Simulation summary

NbCr₂C₂ (space group P-3m1), (01-11) surface, treated as non-magnetic
functional: DFT-PBEsol
work function: 3.98 eV

CaScVO₄ (space group Pnma)
functional: DFT-r2SCAN
largest atomic moment: 1.47 μB
magnetisation: 0.00 T
lead of parallel spins over the best other order: -37 meV per magnetic atom